Simulation summary

1. AuAlS2 in P42/m, (101) surface, 16.7 Å film: r2SCAN+SOC (remark: doubtful: it includes the strain energy of another functional's geometry) surface energy 0.4 J/m2
2. Li8Pb3 in C2/m, (110) facet, 8.1 Å thick film: OFR2 (remark: doubtful: it includes the strain energy of another functional's geometry) surface energy 0.8 J/m2
3. Sc8Hf2Zr in P-1, (110) facet, 8.6 Å thick film: r2SCAN surface energy 1.6 J/m2
4. In5NP3As in Cm, (010) facet, 6.1 Å thick film: LDA (remark: doubtful: it includes the strain energy of another functional's geometry) surface energy 0.8 J/m2